Ga3Al3Sb2P4 (Cm) by DFT (PBEsol) → mixing energy relative to GaAlP2 and GaAlSb2 in the Cm structure 30.16 meV/atom
monoclinic GaAlSbP (Cm, no. 8) by DFT (r2SCAN) (remark: doubtful: it includes the strain energy of another functional's geometry) → mixing energy relative to GaAlP2 and GaAlSb2 in the Cm structure 69.14 meV/atom